Simulation summary

HSE06 on r2SCAN geometries gives an O atom (bonded to 2 Ga and 1 Zn; 3.48 Å from the defect) at an O vacancy (charge +2; the missing O was bonded to 1 In and 2 Ga; nearest metals Ga at 2.2 Å, In at 2.5 Å, Ga at 2.7 Å, Ga at 3.2 Å and In at 3.7 Å) in amorphous InGaZnO4 (cooled at 3 K/ps) (remark: such values missed their lab check; a learned potential made the glass; includes a lasting rearrangement of the glass) a quadrupole coupling C_Q of ¹⁷O of 5.18 MHz.